Calculated properties

When unstrained Ni2MnGa (tetragonal martensite) is measured, the ordered moment is 2.83 μB (for Mn, extrapolated to 0 K by fit, polarised neutron scattering). PBEsol gives Ni2MnGa [I4/mmm] (+1.5% uniaxial strain along [100]) an average DOS within approximately ±0.2 eV of the Fermi level of 0.489 states/eV per atom, an avg. Fermi velocity v_F of 4.253 10⁵ m/s, a DOS spin polarization near E_F of -1.49 %, a largest on-site spin moment of 3.126 μB, a strain energy of 1.221 meV per atom and a uniaxial stress (+ tensile, − compressive) of 2.059 GPa.
PBEsol predicts that orthorhombic Si6 Ta2 Zr1 [C222, #21] has an average DOS within approximately ±0.2 eV of the Fermi level of 0.224 states/eV per atom.